DFT results

compound & case & functional & remark & O 1s core-level binding energy (CLBE, from the surface's pre-adsorption vacuum level, aligned to one measured peak) [eV] & XPS chemical shift of O 1s from the substrate component [eV] \\
\hline
α-cristobalite SiO$_2$ (101) with silanol number α$_{OH}$ = 4.9 nm⁻² (single silanols) & surface O atom (bonded to H and Si, and to Hf of the adsorbate; level with the adsorbate-free surface's top heavy atom) beside the adsorbed product of the step O-HfCl(OH)2* + H2O → O-Hf(OH)3* + HCl (earlier: HfCl4 binds at O-H and loses Cl as HCl, then H2O replaces the grafted group's Cl with OH, releasing HCl (twice)), 0.61 nm⁻² coverage & HSE06 ΔSCF on r²SCAN+rVV10 geometries & its lab check passed, but had no case like this; the product may have lower forms & 539.70 & 1.75 \\